First-principles data

TiO₂(101) (anatase, clean surface), surface Ti atom (bonded to 5 O, and to O of the adsorbate; 0.7 Å below the adsorbate-free surface's top heavy atom) beside intact adsorbed SiMe3(OMe), adsorbate coverage of 0.86 per nm²; r²SCAN ΔSCF on r²SCAN+rVV10 geometries (remark: its lab check passed, but had no case like this; its calibration, in a metal, may not carry over; less sure, as electrons probably drifted into a level that the hole pulls down; less sure for a transition metal in a compound); Ti 2p3/2 binding energy (referenced to the vacuum level of the adsorbate-free surface, calibrated to one measured line) 463.44 eV
silicon (100) surface (2×1) whose dimers each carry one hydrogen atom and one OH group, with all the groups on the same side of the row, Ti atom (in C4H12O4Ti; bonded to 4 O, and to O of the surface) of reacted Ti(OMe)4 (turned into C4H13O5Ti (with OH from the slab, on Si)), adsorbate coverage of 0.85 per nm²; HSE06 ΔSCF on r²SCAN+rVV10 geometries (remark: its lab check passed, but had no case like this; the surface is metastable, as it has a lower form; its calibration, in a metal, may not carry over; other products may be lower; less sure, as electrons probably drifted into a level that the hole pulls down; less sure for a transition metal in a compound); Ti 2p3/2 binding energy (referenced to the vacuum level of the adsorbate-free surface, calibrated to one measured line) 461.79 eV
bare (111)-oriented rhodium surface, Ti atom (bonded to 4 O, and to Rh of the surface) of intact adsorbed Ti(OMe)4, adsorbate coverage of 1.01 per nm²; r²SCAN ΔSCF on r²SCAN+rVV10 geometries (remark: its lab check passed, but had no case like this; its calibration, in a metal, may not carry over; less sure for a transition metal in a compound); binding energy of the Ti 2p3/2 photoemission line (zero at the Fermi level, calibrated using one measured line) 455.42 eV
(111) surface of TiN with a full NH overlayer where the next nitrogen layer would lie, surface Ti atom (bonded to 3 N, and to F of the adsorbate; 0.7 Å above the adsorbate-free surface's top heavy atom) beside reacted NF3 (split into F2HN (with H from the slab, with no bond to the surface) and F (on Ti)), adsorbate coverage of 1.08 per nm²; RPBE ΔSCF on r²SCAN+rVV10 geometries (remark: its lab check passed, but had no case like this; an idealized termination; its calibration, in a metal, may not carry over; other products may be lower); binding energy of the Ti 2p3/2 photoemission line (zero at the Fermi level, calibrated using one measured line) 455.60 eV
bare (0001)-oriented titanium surface, surface Ti atom (bonded to 11 Ti, and to Mo and Cl of the adsorbate; 0.3 Å below the adsorbate-free surface's top heavy atom) beside the adsorbed product of the step MoCl5 → MoCl4* + Cl*, adsorbate coverage of 0.84 per nm²; RPBE ΔSCF on r²SCAN+rVV10 geometries (remark: its lab check passed, but had no case like this; the product may have lower forms); binding energy of the Ti 2p3/2 photoemission line (zero at the Fermi level, calibrated using one measured line) 453.42 eV; Ti 2p3/2 relative binding energy (substrate line set to zero) -0.31 eV
bare, unpassivated (001) surface of the C54 polymorph of TiSi₂, surface Ti atom (bonded to 8 Si, and to Cl and Mo of the adsorbate; level with the adsorbate-free surface's top heavy atom; one of 2 alike) beside intact adsorbed MoCl5, adsorbate coverage of 0.64 per nm²; r²SCAN ΔSCF on r²SCAN+rVV10 geometries (remark: its lab check passed, but had no case like this; the thin slab distorts; the surface is metastable, as it has a lower form; its calibration, in a metal, may not carry over; at best metastable, as a reacted form is lower); binding energy of the Ti 2p3/2 photoemission line (zero at the Fermi level, calibrated using one measured line) 454.03 eV
a-Al₂O₃ (7.2 OH/nm²), Ti atom (bonded to 4 O, and to O of the surface) of intact adsorbed Ti(OiPr)4, adsorbate coverage of 0.45 per nm²; PBEsol ΔSCF on r²SCAN+rVV10 geometries (remark: its lab check passed, but had no case like this; one small patch, and a learned potential made the glass; the surface is metastable, as it has a lower form; its calibration, in a metal, may not carry over; a bond of the surface opens; less sure, as electrons probably drifted into a level that the hole pulls down; less sure for a transition metal in a compound); Ti 2p3/2 binding energy (referenced to the vacuum level of the adsorbate-free surface, calibrated to one measured line) 462.72 eV
TiN(001)/amorphous Al₂O₃/TiN(001), Ti atom (bonded to 6 N at 2.01 to 2.26 Å; bonded to the added N; in the electrode's outer plane) at N on O's site (2.1 Å into the amorphous Al2O3 from the electrode's outer plane) in a stack; LAK ΔSCF on r²SCAN geometries (remark: atoms' shifts narrowly missed their lab check; one small model of the interface; the stack has a lower, rebuilt form); Ti 2p3/2 CEBE (zero at E_F, scale calibrated to one measured line) 455.39 eV; Ti 2p binding energy shift with respect to the average peak position within the electrode without the defect 0.34 eV
bare W(110), Ti atom (in Br2Ti; bonded to 2 Br, and to 4 W of the surface) of reacted TiBr4 (split into Br2Ti (on W) and 2 × Br (on W)), coverage 0.88 per nm²; r²SCAN ΔSCF on r²SCAN+rVV10 geometries (remark: its lab check passed, but had no case like this; its calibration, in a metal, may not carry over; other products may be lower; less sure for a transition metal in a compound); binding energy of the Ti 2p3/2 photoemission line (zero at the Fermi level, calibrated using one measured line) 454.17 eV
(2×2)-O/Ru(0001) (0.25 ML, hcp hollow), Ti atom (in Br3Ti; bonded to 3 Br, and to O and 2 Ru of the surface) of reacted TiBr4 (split into Br3Ti (on O and Ru) and Br (on Ru)), adsorbate coverage of 0.99 per nm²; RPBE ΔSCF on r²SCAN+rVV10 geometries (remark: its lab check passed, but had no case like this; its calibration, in a metal, may not carry over; other products may be lower; less sure for a transition metal in a compound); binding energy of the Ti 2p3/2 photoemission line (zero at the Fermi level, calibrated using one measured line) 455.05 eV
bare GaAs(110), Ti atom (in Cl3Ti; bonded to 3 Cl, and to As of the surface) of the adsorbed product of the step TiCl4 → TiCl3* + Cl*, coverage 0.74 per nm²; HSE06 ΔSCF on r²SCAN+rVV10 geometries (remark: its lab check passed, but had no case like this; its calibration, in a metal, may not carry over; the product may have lower forms; less sure, as electrons probably drifted into a level that the hole pulls down; less sure for a transition metal in a compound); Ti 2p3/2 binding energy (referenced to the vacuum level of the adsorbate-free surface, calibrated to one measured line) 461.42 eV
amorphous HfO₂ sandwiched between TiN(001) electrodes with 5.2 additional O atoms/nm², Ti atom (bonded to 5 N at 2.00 to 2.13 Å and 1 F at 2.17 Å; bonded to the added F; 4.1 Å into the electrode from the electrode's other outer plane) at interstitial F (2.3 Å into the electrode from the electrode's outer plane) in a stack; r²SCAN ΔSCF (remark: atoms' shifts narrowly missed their lab check; one small model of the interface; the stack has a lower, rebuilt form; includes a wider rearrangement of the stack; atoms move off their sites; a lower structure may be missing); Ti 2p3/2 CEBE (zero at E_F, scale calibrated to one measured line) 454.96 eV; Ti 2p binding energy shift with respect to the average peak position within the electrode without the defect -0.10 eV
orthorhombic Hf₀.₅Zr₀.₅O₂ slab between the (111) surfaces of two TiN electrodes, with a further 5.6 O atoms per square nanometre, Ti atom (bonded to 4 N at 2.08 to 2.12 Å and 2 O at 2.17 to 2.41 Å; bonded to the added N; in the electrode's outer plane that the polarization points away from) at N on O's site (1.3 Å outside the electrode's outer plane that the polarization points away from) in a stack; r²SCAN ΔSCF (remark: atoms' shifts narrowly missed their lab check; one small model of the interface; the oxide has a head-to-head domain wall); Ti 2p3/2 CEBE (zero at E_F, scale calibrated to one measured line) 455.03 eV; Ti 2p binding energy shift with respect to the average peak position within the electrode without the defect -0.12 eV
Ti₃AlC(001)/amorphous HfO₂/Ti₃AlC(001), Ti atom (bonded to 1 C at 2.12 Å, 4 Al at 2.80 to 3.05 Å and 4 Ti at 2.90 to 2.93 Å; 2.1 Å from the defect's centre; 4.1 Å into the electrode from the electrode's outer plane) at a C vacancy (2.0 Å into the electrode from the electrode's outer plane) in a stack; PBEsol ΔSCF on r²SCAN geometries (remark: atoms' shifts narrowly missed their lab check; one small model of the interface; the stack's own moments are left out); Ti 2p3/2 CEBE (zero at E_F, scale calibrated to one measured line) 454.51 eV; Ti 2p binding energy shift with respect to the average peak position within the electrode without the defect -0.10 eV; initial-state component of the Ti 2p binding-energy shift, referenced to the average peak position inside the electrode in the defect-free structure -0.02 eV; Ti 2p BE shift due to core-hole screening, relative to the mean line inside the electrode with the defect absent -0.08 eV
a-InGaZnO₄ (6.9 OH/nm²), Ti atom (in C4H13N2OTi; bonded to O and 2 N, and to 2 O of the surface) of the adsorbed product of the step O-Ti(NMe2)3* + H2O → O-Ti(NMe2)2(OH)* + HNMe2 (earlier: Ti(NMe2)4 binds at O-H and loses NMe2 as HNMe2), adsorbate coverage of 0.86 per nm²; PBEsol ΔSCF on r²SCAN+rVV10 geometries (remark: its lab check passed, but had no case like this; one small patch, and a learned potential made the glass; the surface is metastable, as it has a lower form; its calibration, in a metal, may not carry over; the product may have lower forms; less sure for a transition metal in a compound); Ti 2p3/2 binding energy (referenced to the vacuum level of the adsorbate-free surface, calibrated to one measured line) 461.14 eV
hydroxylated α-cristobalite SiO₂(101) (single silanols, 4.9 OH/nm²), Ti atom (in C9H21O3Ti; bonded to 3 O, and to O of the surface) of the adsorbed product of the step O-SiMe3* + Ti(OiPr)4 → O-Ti(OiPr)3* + SiMe3(OiPr) (earlier: SiMe3(NMe2) binds at O-H and loses NMe2 as HNMe2), adsorbate coverage of 0.61 per nm²; PBEsol ΔSCF on r²SCAN+rVV10 geometries (remark: its lab check passed, but had no case like this; its calibration, in a metal, may not carry over; the product may have lower forms; less sure for a transition metal in a compound); Ti 2p3/2 binding energy (referenced to the vacuum level of the adsorbate-free surface, calibrated to one measured line) 462.84 eV
bare (111)-oriented gold surface, Ti atom (in Cl3Ti; bonded to 3 Cl, and to 3 Au of the surface) of the adsorbed product of the step TiCl4 → TiCl3* + Cl*, adsorbate coverage of 0.86 per nm²; r²SCAN ΔSCF on r²SCAN+rVV10 geometries (remark: its lab check passed, but had no case like this; the real surface's full reconstruction is left out; its calibration, in a metal, may not carry over; the product may have lower forms; less sure for a transition metal in a compound); binding energy of the Ti 2p3/2 photoemission line (zero at the Fermi level, calibrated using one measured line) 455.63 eV
a-HfO₂/a-SiO₂ capacitor with TiN(001) top and bottom electrodes and an extra 1.7 O atoms per nm², Ti atom (bonded to 6 N at 1.72 to 2.54 Å; bonded to the added N; 0.4 Å outside the electrode's outer plane against the amorphous SiO2) at N on O's site (2.1 Å into the amorphous SiO2 from the electrode's outer plane) in a stack; PBEsol ΔSCF on r²SCAN geometries (remark: atoms' shifts narrowly missed their lab check; one small model of the interface; the stack has a lower, rebuilt form); Ti 2p3/2 CEBE (zero at E_F, scale calibrated to one measured line) 455.66 eV; Ti 2p binding energy shift with respect to the average peak position within the electrode without the defect 0.08 eV; initial-state component of the Ti 2p binding-energy shift, referenced to the average peak position inside the electrode in the defect-free structure -0.63 eV; Ti 2p BE shift due to core-hole screening, relative to the mean line inside the electrode with the defect absent 0.71 eV